{"compound": "low-cristobalite SiO2(101) (single-silanol coverage: 4.9 nm⁻²)", "system": "band of the O-H stretch of weakly hydrogen-bonded OH bonded to Si (the higher in wavenumber of 2 such; 2 modes per cell) at the reacting site before the step O-SiMe3* + WF6 → O-WF5* + SiMe3F (earlier: SiMe3(NMe2) binds at O-H and loses NMe2 as HNMe2), lateral cell size 1.6 nm²", "method": "DFT-PBEsol", "mean length of the stretching bonds [Å]": 0.980}